DFT results

Calculations on Zr3TaTe8 in P2/m with r2SCAN+D3(BJ) yield a density of 6.893 g/cm³, a mean distance to the nearest neighbour of 2.859 Å, a lattice constant a of 6.774 Å, a lattice constant b of 3.892 Å, a lattice constant c of 13.48 Å and a β of the conventional cell of 90.13 °.

Calculations on NbMoCr$_2$N$_2$ in No. 99 with PBE yield a density of 8.100 g/cm³, a mean distance to the nearest neighbour of 2.049 Å, a lattice constant a of 2.998 Å, a lattice constant c of 7.317 Å and a mean distance from the Mo site to its 5 nearest neighbours of 2.165 Å.

With PBE, we obtain for GaAlAs2 in Pmn21 a density of 4.327 g/cm³, a mean distance to the nearest neighbour of 2.481 Å, a lattice constant a of 4.050 Å, a lattice constant b of 7.010 Å, a lattice constant c of 6.665 Å and a mean distance from the As site to its 4 nearest neighbours of 2.486 Å.

With PBEsol, we obtain for Ga$_3$PAs$_2$ in No. 156 (ordering with P3m1 symmetry, 17% of pairs unlike) a density of 4.957 g/cm³, a mean distance to the nearest neighbour of 2.405 Å, a lattice constant a of 3.936 Å and a lattice constant c of 19.47 Å.

Calculations on W3VSSe7 in P3m1 with PBE+D3(BJ) yield a density of 8.482 g/cm³, a mean distance to the nearest neighbour of 2.500 Å, a lattice constant a of 3.265 Å, a lattice constant c of 25.18 Å and a mean distance from the V site to its 6 nearest neighbours of 2.473 Å.

With PBEsol, we obtain for TaSbSe$_5$ in No. 107 a density of 3.702 g/cm³, a mean distance to the nearest neighbour of 2.488 Å, a lattice constant a of 6.502 Å, a lattice constant c of 14.80 Å and a mean distance from the Sb site to its 5 nearest neighbours of 2.787 Å.

Calculations on TiTaCu$_2$ in No. 225 with PBE yield a density of 9.935 g/cm³, a mean distance to the nearest neighbour of 2.683 Å, a lattice constant a of 6.197 Å and a mean distance from the Cu site to its 8 nearest neighbours of 2.683 Å.

Calculations on Cu$_3$Au$_2$Ag$_3$Sn$_4$ in No. 10 with PBE yield a density of 9.833 g/cm³, a mean distance to the nearest neighbour of 2.712 Å, a lattice constant a of 7.072 Å, a lattice constant b of 4.012 Å, a lattice constant c of 8.724 Å and a β of the conventional cell of 109.3 °.

When Ni2Ge (P63/mmc) is measured, a = 3.95, c = 5.04 Å (NiAs type, composition may deviate from nominal). With PBE, we obtain for Ni$_2$Ge (dinickel germanide) in No. 194 a density of 8.799 g/cm³, a mean distance to the nearest neighbour of 2.401 Å, a lattice constant a of 4.030 Å, a lattice constant c of 5.099 Å and a mean distance from the Ni site to its first shell of neighbours of 2.583 Å.

Experimentally, ZnSe (F-43m) has a density of 5.262 g/cm³ (zincblende) and a = 5.66 Å (cF8). Calculations on zinc-blende ZnSe in F-43m with PBEsol yield a density of 5.358 g/cm³, a mean distance to the nearest neighbour of 2.440 Å, a lattice constant a of 5.635 Å and a mean distance from the Zn site to its 4 nearest neighbours of 2.440 Å.

Calculations on Li$_2$NbSbO$_6$ in No. 146 (ordering with R3 symmetry, 77% of pairs unlike) with LDA yield a density of 5.194 g/cm³, a mean distance to the nearest neighbour of 1.932 Å, a lattice constant a of 5.089 Å and a lattice constant c of 27.76 Å.

With PBE, we obtain for LiPC$_2$O$_6$ in No. 155 a density of 2.557 g/cm³, a mean distance to the nearest neighbour of 1.474 Å, a lattice constant a of 4.648 Å, a lattice constant c of 16.44 Å and a mean distance from the P site to its 6 nearest neighbours of 2.100 Å.